Simulation summary

Q: What does r2SCAN give for Ga2Pt2Rh in Cmmm?
A: The V/N is 15 Å³ per atom.

Task: estimate the r2SCAN+D3(BJ) result for a nanosheet of nickel(II) telluride (two layers, turned 180°, Te over Ni).
Answer: unit-cell parameter a 3.774 angstrom, ⟨d_NN⟩ 2.469 angstrom, z_max − z_min of the atomic positions 10.45 angstrom and spacing d between monolayer centers in the bilayer 6.873 angstrom

Task: estimate the PBEsol result for delafossite cuprous aluminate in R-3m.
Answer: conduction-band effective mass 0.69 m_0

Task: estimate the GLLB-SC result for Mg2Zn2SSe3 in Fmm2 (1 + 1 superlattice).
Answer: hole effective mass m_h* harmonically averaged over directions 0.474 m_0

Task: estimate the r2SCAN result for scheelite-type BaWO4 in I41/a (remark: doubtful).
Answer: hole effective mass m_h* harmonically averaged over directions 3.053 m_0

Task: estimate the HSE06 result for Ag2Zn2FeHf in Imm2 (1 + 1 superlattice).
Answer: computed band gap 0.0 eV

Task: estimate the HSE06 result for ordered GeHf0.5Zr0.5O3 in Pc (2 + 2 superlattice).
Answer: mean nearest-neighbour (NN) distance of hafnium for a coordination number of 6 2.097 angstrom and mean nearest-neighbour (NN) distance of zirconium for a coordination number of 6 2.118 angstrom

Q: What does HSE06 give for SrBaOTe in Pma2 (2 + 2 superlattice)?
A: The average Sr nearest-neighbor distance is 2.435 angstrom.

Task: estimate the LDA result for Cu2SnIn in P-6m2 (3 + 3 superlattice).
Answer: electronic density of states near the Fermi level (within about 0.4 eV) 0.369 states/eV per atom

Q: What does PBEsol give for ordered CeSeBr0.5Cl0.5 in P-4m2 (1 + 1 superlattice)?
A: The magnetization M is 0.3 Bohr magnetons per atom.

Task: estimate the PBEsol result for ordered Cd0.5Hg0.5Se0.5S0.5 in R-3m (4 + 4 superlattice).
Answer: V/N 21 Å³ per atom

Task: estimate the vdW-DF2 result for Pd4AlHfCd2 in P4/mmm (1 + 1 superlattice).
Answer: electronic density of states near the Fermi level (within about 0.4 eV) 0.469 states/eV per atom